Calculated properties

BCl$_{3}$ on clean Rh(111), molecular adsorption, coverage 1.01 nm⁻²; rev-vdW-DF2 (remark: at best metastable, as a reacted form is lower in r2SCAN+rVV10); shortest adsorbate–surface B–Rh distance: 2.04 angstrom